Task: estimate the r2SCAN meta-GGA result for an ordered alloy with Sc on 1 of 8 In sites in InP [F-43m] (neutral In7ScP8 cell of symmetry F-43m, in tension along [111], other stresses relaxed).
Answer: volumetric strain at a tensile strain of 1% 0.5 %, volumetric strain at a tensile strain of 2.5% 1.2 %, volumetric strain at a tensile strain of 5% 2.5 %, volumetric strain at a tensile strain of 7.5% 3.9 %, volumetric strain at a tensile strain of 10% 5.4 % and volumetric strain at a tensile strain of 12.5% 7.1 %

Q: What does r2SCAN meta-GGA give for titanium nitride (TiN) [Fm3̄m, cubic] (in biaxial tension in (100), equal strains in the plane, free along its normal)?
A: The dilatation (V − V_0)/V_0 at ε_biaxial = 0.8% is 1.3 %, the dilatation (V − V_0)/V_0 at ε_biaxial = 2% is 3.2 % and the dilatation (V − V_0)/V_0 at ε_biaxial = 4% is 6.4 %.

Task: estimate the r2SCAN meta-GGA result for silica (SiO₂) [P3₁21, trigonal] (α-quartz structure, in tension along [2-1-13], other stresses relaxed) (remark: the indices depend on the axes' setting, which may be turned 180° about c from the usual one).
Answer: volumetric strain at a tensile strain of 1% 0.9 %, volumetric strain at a tensile strain of 2.5% 2.2 %, volumetric strain at a tensile strain of 5% 4.9 %, volumetric strain at a tensile strain of 6.2% 6.2 %, volumetric strain at a tensile strain of 6.6% 6.5 % and volumetric strain at a tensile strain of 6.9% 6.7 %

Task: estimate the r2SCAN meta-GGA result for tungsten disilicide (WSi₂) [I4/mmm, tetragonal] (C11b structure, in shear on (011) along [100], other stresses relaxed) (remark: past the first instability in r2SCAN).
Answer: volume strain ε_V under 17.5% applied shear strain 3.3 %, volume strain ε_V under 19.2% applied shear strain 4.2 % and volume strain ε_V under 21% applied shear strain 5.2 %

Task: estimate the r2SCAN meta-GGA result for aluminum (Al) [Fm3̄m, cubic] (under a constant hydrostatic tension of 2 GPa, in tension along [100], other stresses relaxed, stress and strain counted from the hydrostatic state) (remark: past the first instability in r2SCAN).
Answer: volumetric strain at a tensile strain of 35% 24.0 %

Q: What does r2SCAN meta-GGA give for cobalt disilicide (CoSi₂) [Fm3̄m, cubic] (fluorite-type structure, under a constant hydrostatic pressure of 4 GPa, in shear on (001) along [110], other stresses relaxed, stress and strain counted from the hydrostatic state) (remark: the structure may change to another form before the highest stress; past the first instability in r2SCAN)?
A: The volume strain ε_V under 14.9% applied shear strain is 0.6 %, the volume strain ε_V under 15.8% applied shear strain is 0.7 %, the volume strain ε_V under 16.6% applied shear strain is 0.8 %, the volume strain ε_V under 17.5% applied shear strain is 0.9 %, the volume strain ε_V under 21% applied shear strain is 1.2 % and the volume strain ε_V under 24.5% applied shear strain is 1.6 %.

Task: estimate the r2SCAN meta-GGA result for tungsten carbide (WC) [P6̄m2, hexagonal] (WC-type structure, in tension along [2-1-10], other stresses relaxed).
Answer: volumetric strain at a tensile strain of 30% 11.6 %

Q: What does r2SCAN meta-GGA give for CdTe [F-43m] (in shear on (111) along [1-10], other stresses relaxed)?
A: The volume strain ε_V under 40.2% applied shear strain is -7.3 % and the volume strain ε_V under 42% applied shear strain is -7.9 %.

Q: What does r2SCAN meta-GGA give for an ordered alloy formed by replacing 1 out of every 16 Si atoms with Ti in silicon (Si) [Fd3̄m, cubic] (neutral Si15Ti cell of symmetry F-43m, in tension along [111], other stresses relaxed)?
A: The volumetric strain at a tensile strain of 15% is 8.6 %, the volumetric strain at a tensile strain of 17.5% is 10.3 %, the volumetric strain at a tensile strain of 18.4% is 10.8 %, the volumetric strain at a tensile strain of 20% is 11.6 % and the volumetric strain at a tensile strain of 22.5% is 14.1 %.

Q: What does r2SCAN meta-GGA give for an ordered alloy formed by replacing 1 out of every 8 Ga atoms with Sc in gallium arsenide (GaAs) [F4̄3m, cubic] (neutral Ga7ScAs8 cell of symmetry F-43m, in tension along [111], other stresses relaxed)?
A: The volumetric strain at a tensile strain of 1% is 0.5 %, the volumetric strain at a tensile strain of 2.5% is 1.4 %, the volumetric strain at a tensile strain of 5% is 2.8 %, the volumetric strain at a tensile strain of 7.5% is 4.3 %, the volumetric strain at a tensile strain of 10% is 6.0 % and the volumetric strain at a tensile strain of 12.5% is 7.8 %.

Q: What does r2SCAN meta-GGA give for copper (Cu) [Fm3̄m, cubic] (in shear on (001) along [100], other stresses relaxed)?
A: The volume strain ε_V under 12.2% applied shear strain is 1.0 %.

Task: estimate the r2SCAN meta-GGA result for hafnia (HfO₂) [P2₁/c, monoclinic] (baddeleyite structure, axes a < b < c, β = 100°, in compression along [010], other stresses relaxed) (remark: past the first instability in r2SCAN).
Answer: change in volume when compressed to 10% strain -3.0 %

Q: What does r2SCAN meta-GGA give for STO (SrTiO₃) [Pm3̄m, cubic] (cubic perovskite structure, in tension along [111], other stresses relaxed) (remark: in r2SCAN the structure is unstable, or nearly so, even before it's strained; run without spin, though a magnetic state lies lower at the highest stress)?
A: The volumetric strain at a tensile strain of 1% is 0.5 %, the volumetric strain at a tensile strain of 2.5% is 1.3 %, the volumetric strain at a tensile strain of 5% is 2.7 %, the volumetric strain at a tensile strain of 7.5% is 4.1 %, the volumetric strain at a tensile strain of 10% is 5.6 % and the volumetric strain at a tensile strain of 12.5% is 7.1 %.

Q: What does r2SCAN meta-GGA give for carbon (C) [Fd3̄m, cubic] (in compression along [100], other stresses relaxed)?
A: The change in volume when compressed to 12% strain is -8.2 %, the change in volume when compressed to 14% strain is -9.3 %, the change in volume when compressed to 16% strain is -10.3 %, the change in volume when compressed to 18% strain is -11.0 %, the change in volume when compressed to 20% strain is -11.6 % and the change in volume when compressed to 22% strain is -12.1 %.

Q: What does r2SCAN meta-GGA give for lithium niobate (LiNbO₃) [R3c, rhombohedral] (LiNbO3-type structure, in compression along [10-10], other stresses relaxed)?
A: The change in volume when compressed to 0.8% strain is -0.4 %, the change in volume when compressed to 2% strain is -1.1 %, the change in volume when compressed to 4% strain is -2.1 %, the change in volume when compressed to 6% strain is -3.2 %, the change in volume when compressed to 8% strain is -4.3 % and the change in volume when compressed to 10% strain is -5.4 %.

Q: What does r2SCAN meta-GGA give for zirconium diboride (ZrB₂) [P6/mmm, hexagonal] (AlB2-type structure, in shear on (11-22) along [11-2-3], other stresses relaxed) (remark: past the first instability in r2SCAN)?
A: The volume strain ε_V under 21% applied shear strain is 0.6 %, the volume strain ε_V under 24.5% applied shear strain is 1.1 %, the volume strain ε_V under 28% applied shear strain is 1.8 %, the volume strain ε_V under 31.5% applied shear strain is 2.5 %, the volume strain ε_V under 35% applied shear strain is 3.6 % and the volume strain ε_V under 38.5% applied shear strain is 4.7 %.

Q: What does r2SCAN meta-GGA give for zinc oxide (ZnO) [P6₃mc, hexagonal] (wurtzite structure, in tension along [2-1-10], other stresses relaxed)?
A: The volumetric strain at a tensile strain of 15% is -0.1 %, the volumetric strain at a tensile strain of 17.5% is -1.4 %, the volumetric strain at a tensile strain of 18.8% is -2.5 % and the volumetric strain at a tensile strain of 20% is -4.1 %.

Task: estimate the r2SCAN meta-GGA result for an ordered alloy with Sc on 1 of 8 Al sites in AlN [P63mc] (wurtzite structure, neutral Al7ScN8 cell of symmetry P3m1, in tension along [0001], other stresses relaxed).
Answer: volumetric strain at a tensile strain of 1% 0.5 %, volumetric strain at a tensile strain of 2.5% 1.4 %, volumetric strain at a tensile strain of 5% 2.9 %, volumetric strain at a tensile strain of 7.5% 4.6 %, volumetric strain at a tensile strain of 10% 6.4 % and volumetric strain at a tensile strain of 12.5% 8.4 %

Task: estimate the r2SCAN meta-GGA result for RuAl [Pm-3m] (in uniaxial strain normal to (111), lateral lattice held) (remark: run without spin, though a magnetic state lies lower at the highest stress).
Answer: volumetric strain at a tensile strain of 1.2% 1.2 %, volumetric strain at a tensile strain of 3% 3.0 %, volumetric strain at a tensile strain of 6% 6.0 %, volumetric strain at a tensile strain of 9% 9.0 %, volumetric strain at a tensile strain of 12% 12.0 % and volumetric strain at a tensile strain of 15% 15.0 %

Q: What does r2SCAN meta-GGA give for lanthana (La₂O₃) [P3̄m1, trigonal] (A-type structure, in shear on (10-11) along [-12-10], other stresses relaxed) (remark: the indices depend on the axes' setting, which may be turned 180° about c from the usual one)?
A: The volume strain ε_V under 21% applied shear strain is 3.7 %, the volume strain ε_V under 24.5% applied shear strain is 4.6 %, the volume strain ε_V under 28% applied shear strain is 5.4 %, the volume strain ε_V under 31.5% applied shear strain is 6.1 % and the volume strain ε_V under 35% applied shear strain is 6.4 %.

Q: What does r2SCAN meta-GGA give for Mo [Im-3m] (under a constant hydrostatic tension of 2 GPa, in tension along [111], other stresses relaxed, stress and strain counted from the hydrostatic state)?
A: The volumetric strain at a tensile strain of 15% is 5.4 %, the volumetric strain at a tensile strain of 17.5% is 6.5 % and the volumetric strain at a tensile strain of 20% is 7.5 %.

Task: estimate the r2SCAN meta-GGA result for germanium (Ge) [Fd3̄m, cubic] (in tension along [211], other stresses relaxed).
Answer: volumetric strain at a tensile strain of 15% 10.2 %, volumetric strain at a tensile strain of 17.5% 11.8 %, volumetric strain at a tensile strain of 20% 13.3 % and volumetric strain at a tensile strain of 22.5% 14.6 %

Task: estimate the r2SCAN meta-GGA result for zirconium dioxide (ZrO₂) [P4₂/nmc, tetragonal] (tetragonal structure, in shear on (011) along [100], other stresses relaxed).
Answer: volume strain ε_V under 1.4% applied shear strain 0.1 %, volume strain ε_V under 2.4% applied shear strain 0.2 %, volume strain ε_V under 3% applied shear strain 0.4 %, volume strain ε_V under 3.5% applied shear strain 0.5 %, volume strain ε_V under 3.9% applied shear strain 0.7 % and volume strain ε_V under 4.4% applied shear strain 1.0 %

Task: estimate the r2SCAN meta-GGA result for aluminum oxide (Al₂O₃) [R3̄c, rhombohedral] (corundum-type structure, in biaxial tension in (10-10), equal strains in the plane, free along its normal) (remark: past the first instability in r2SCAN).
Answer: dilatation (V − V_0)/V_0 at ε_biaxial = 12% 20.7 %

Q: What does r2SCAN meta-GGA give for Ir [Fm-3m] (in shear on (111) along [-1-12], other stresses relaxed)?
A: The volume strain ε_V under 1.4% applied shear strain is 0.0 %, the volume strain ε_V under 3.5% applied shear strain is 0.1 %, the volume strain ε_V under 7% applied shear strain is 0.3 %, the volume strain ε_V under 10.5% applied shear strain is 0.7 % and the volume strain ε_V under 14% applied shear strain is 1.3 %.

Task: estimate the r2SCAN meta-GGA result for silicon carbide (SiC) [P6₃mc, hexagonal] (4H polytype, in shear on (10-10) along [-12-10], other stresses relaxed).
Answer: volume strain ε_V under 1.4% applied shear strain 0.0 %, volume strain ε_V under 3.5% applied shear strain 0.0 %, volume strain ε_V under 7% applied shear strain 0.0 %, volume strain ε_V under 10.5% applied shear strain 0.0 %, volume strain ε_V under 14% applied shear strain 0.0 % and volume strain ε_V under 17.5% applied shear strain -0.1 %

Q: What does r2SCAN meta-GGA give for indium arsenide (InAs) [F4̄3m, cubic] (in tension along [100], other stresses relaxed)?
A: The volumetric strain at a tensile strain of 1% is 0.3 %, the volumetric strain at a tensile strain of 2.5% is 0.7 %, the volumetric strain at a tensile strain of 5% is 1.6 %, the volumetric strain at a tensile strain of 7.5% is 2.4 %, the volumetric strain at a tensile strain of 10% is 3.4 % and the volumetric strain at a tensile strain of 12.5% is 4.4 %.

Task: estimate the r2SCAN meta-GGA result for NiSi [Pnma] (MnP-type structure, axes b < a < c, in biaxial tension in (010), equal strains in the plane, free along its normal).
Answer: dilatation (V − V_0)/V_0 at ε_biaxial = 0.8% 0.5 %, dilatation (V − V_0)/V_0 at ε_biaxial = 2% 1.1 %, dilatation (V − V_0)/V_0 at ε_biaxial = 2.5% 1.3 %, dilatation (V − V_0)/V_0 at ε_biaxial = 2.8% 1.2 %, dilatation (V − V_0)/V_0 at ε_biaxial = 3% 1.2 % and dilatation (V − V_0)/V_0 at ε_biaxial = 3.5% 1.1 %

Q: What does r2SCAN meta-GGA give for ruthenium (Ru) [P6₃/mmc, hexagonal] (in tension along [0001], other stresses relaxed) (remark: past the first instability in r2SCAN)?
A: The volumetric strain at a tensile strain of 7.5% is 4.6 %, the volumetric strain at a tensile strain of 10% is 6.3 %, the volumetric strain at a tensile strain of 12.5% is 8.1 %, the volumetric strain at a tensile strain of 15% is 9.6 %, the volumetric strain at a tensile strain of 17.5% is 11.0 % and the volumetric strain at a tensile strain of 20% is 12.4 %.

Task: estimate the r2SCAN meta-GGA result for tantalum (Ta) [Im3̄m, cubic] (in uniaxial strain normal to (111), lateral lattice held) (remark: past the first instability in r2SCAN).
Answer: volumetric strain at a tensile strain of 27% 27.0 %, volumetric strain at a tensile strain of 30% 30.0 %, volumetric strain at a tensile strain of 33% 33.0 %, volumetric strain at a tensile strain of 36% 36.0 %, volumetric strain at a tensile strain of 39% 39.0 % and volumetric strain at a tensile strain of 42% 42.0 %

Q: What does r2SCAN meta-GGA give for silicon nitride (Si₃N₄) [P6₃/m, hexagonal] (β-Si3N4-type structure, in tension along [10-11], other stresses relaxed)?
A: The volumetric strain at a tensile strain of 1% is 0.4 %, the volumetric strain at a tensile strain of 2.5% is 1.1 %, the volumetric strain at a tensile strain of 5% is 2.3 %, the volumetric strain at a tensile strain of 7.5% is 3.4 %, the volumetric strain at a tensile strain of 10% is 4.6 % and the volumetric strain at a tensile strain of 12.5% is 5.8 %.

Q: What does r2SCAN meta-GGA give for tantalum trialuminide (TaAl₃) [I4/mmm, tetragonal] (D022 structure, in shear on (010) along [100], other stresses relaxed)?
A: The volume strain ε_V under 21% applied shear strain is 4.7 %, the volume strain ε_V under 24.5% applied shear strain is 6.1 %, the volume strain ε_V under 28% applied shear strain is 7.7 % and the volume strain ε_V under 31.5% applied shear strain is 9.3 %.